Calculated properties

Formula; Space group; System; Functional; Remark; Result; expt.
Nb3Pd2; I4/mmm; +3% biaxial strain parallel to (001); LDA; -; density of states within about 0.2 eV of the Fermi level 0.907 states/eV per atom; -
C3Mo2Ta2; R3m; -; HSE06; -; density of states within about 0.2 eV of the Fermi level 0.361 states/eV per atom; -
BiIn; P4/mmm; -; r2SCAN-L; -; "density of states within about 0.2 eV of the Fermi level 0.580 states/eV per atom; mean Fermi velocity 8.917 10⁵ m/s"; -
AlGa2Ir3; P4/mmm; +0.75% biaxial strain parallel to (001); HSE06; doubtful: the average over energy may be far from the value at the Fermi level itself, and can even change the other way; density of states within about 0.2 eV of the Fermi level 0.209 states/eV per atom; -
AlCuNiPt; Pmmm; constrained to the AgPtCuAl lattice; LDA (VWN); -; "density of states within about 0.2 eV of the Fermi level 0.288 states/eV per atom; mean Fermi velocity 4.215 10⁵ m/s; largest spin moment on one atom 0.000 μB"; -
Nb2SbTi; Ama2; -; HSE06; -; density of states within about 0.2 eV of the Fermi level 0.871 states/eV per atom; -
Al2Ir2NiTa3Zn; Amm2; -; HSE12s; -; density of states within about 0.2 eV of the Fermi level 0.215 states/eV per atom; -
Cu2Ga2LaY; P-3m1; constrained to the LaYCu2Si2 lattice; HSE06; -; density of states within about 0.2 eV of the Fermi level 0.712 states/eV per atom; -
ZnNbF6; P312; at 20 GPa; WC; -; density of states within about 0.2 eV of the Fermi level 1.093 states/eV per atom; -
ZrTi3N4; Pmmm; -; LDA (VWN); -; density of states within about 0.2 eV of the Fermi level 0.398 states/eV per atom; -
Heusler Co2GeMn; -; -1.5% biaxial strain parallel to (001); r2SCAN+rVV10; -; "density of states within about 0.2 eV of the Fermi level 0.307 states/eV per atom; mean Fermi velocity 5.472 10⁵ m/s; spin polarisation near the Fermi level 84.03 %; largest spin moment on one atom 3.202 μB; energy relative to the unstrained cell 4.957 meV/atom; mean in-plane stress, positive in tension -4.613 GPa"; unstrained Co2GeMn (L21, Fm-3m): ordered moment 3.6 μB (for Mn)
C2Ge5Sn; Cmm2; at 6 GPa; r2SCAN; doubtful: the cell's symmetry or starting geometry may have kept it from a lower structure; density of states within about 0.2 eV of the Fermi level 0.206 states/eV per atom; -